Calculated properties

crystal  symmetry  case  method  result
Ga5AlN6  P3m1  -1% biaxial strain in the (0001) plane  PBEsol  directional harmonic mean hole mass ⟨1/m_h*⟩⁻¹ 0.526 m_0; strain energy E_s 3.066 meV/atom; mean biaxial stress (tension positive) -4.488 GPa
hafnium titanate (HfTiO4)  Pmmm  +2.25% shear strain between [100] and [001]  PBE  theoretical min. direct gap 1.903 eV